Compound & Space group & Theory & Volume [Å³/atom] \\
\hline
Mg3HfBe2B26 & P-1 & r²SCAN & 8.3 \\
SrBi$_{2}$O$_{4}$ (strontium bismuth oxide) & P2$_{1}$/m & r²SCAN+rVV10 & 17.9 \\